Formula, Space group, Case, Method, Workfunction [eV]
Sr2Pt2Ge, Fdd2, "(010) surface, ending in Ge over Sr", r²SCAN, 3.05
Fe₂Ge₂Ho, "I4/mmm, No. 139", "(001) surface plane, Ho termination above Ge", r²SCAN, 2.56
B₂₄Ba₃La, "P4/mmm, No. 123", "(001) surface plane, B termination above 4 B, B and La", r²SCAN, 3.22
HfNi₄Sb₄Ti₂, "I-42m, No. 121", "(001) surface plane, HfSb₂ termination above 2 Ni", r²SCAN, 4.26